First-principles data

Sc5PdSn4 [P4/mmm] by GGA-PBEsol (remark: without LO-TO splitting) -> highest optical phonon frequency at Γ 235 1/cm
TiWNiAl5 [P2] by GGA-PBEsol -> N(E) within ~0.2 eV of E_F 0.600 states/eV per atom